Simulation summary

HSE06 predicts that the V_{Pd}^0 defect in tetragonal SrPd2Au4 [I4/mmm] (28-atom cell, from the pure elements) (remark: doubtful: it includes the strain energy of another functional's geometry) has a ΔEf of 1.4 eV.
PBEsol predicts that the V_{Ca}^0 defect (next to 3 Au, 1 Ca and 12 Pd) in monoclinic Ca3Pd8Au [Cm] (36-atom cell, from the pure elements) has a ΔEf of 4.1 eV.
SOGGA predicts that a neutral Se vacancy (site 2 of 3) in Zn8S4Se3Te [P3m1] (48-atom cell, from the pure elements) (remark: doubtful: it includes the strain energy of another functional's geometry) has a ΔEf of 3.8 eV.
r2SCAN predicts that the V_{Mg}^0 defect in tetragonal MgMoPd6 [P4/mmm] (32-atom cell, from the pure elements) has a ΔEf of 3.0 eV.
HSE06 predicts that the V_{Na}^0 defect in cubic NaAu3HfTe4 [P-43m] (36-atom cell, from the pure elements) (remark: doubtful: it includes the strain energy of another functional's geometry) has a ΔEf of 1.8 eV.
MACE-MPA-0 (machine-learned potential) gives the V_{Si}^0 defect (site 1 of 5) in tetragonal ordered RuGe0.125Si0.875 [P4/mmm] (32-atom cell, from the pure elements) a ΔEf of 1.5 eV.
HSE06 gives a neutral Ge vacancy (next to 3 Pd) in La2PdCuGe2 [P-6m2] (24-atom cell, from the pure elements) (remark: doubtful: it includes the strain energy of another functional's geometry) a ΔEf of 2.5 eV.
PBEsol predicts that the V_{Pd}^0 defect (next to 8 Cu and 4 Pd) in orthorhombic Pd3Cu5 [Cmmm] (32-atom cell, Cu-rich) has a ΔEf of 1.3 eV.
LDA gives the H_{i}^0 defect in triclinic PdTe4 [P-1] (30-atom cell, Pd-rich) (remark: doubtful: it includes the strain energy of another functional's geometry) a ΔEf of 0.2 eV.
rev-vdW-DF2 gives a neutral Ca vacancy (site 1 of 2) in Ca3Mg4La [P4/mmm] (32-atom cell, from the pure elements) (remark: doubtful: it includes the strain energy of another functional's geometry) a ΔEf of 1.4 eV.
LDA gives the O_{i}^0 defect in monoclinic CaZrTi2O7 [C2] (33-atom cell, from the pure elements) (remark: doubtful: it includes the strain energy of another functional's geometry) a ΔEf of 0.2 eV.
optPBE-vdW predicts that a neutral Ca vacancy in CaMg4Ag2 [P42/mnm] (28-atom cell, from the pure elements) (remark: doubtful: it includes the strain energy of another functional's geometry) has a ΔEf of 2.3 eV.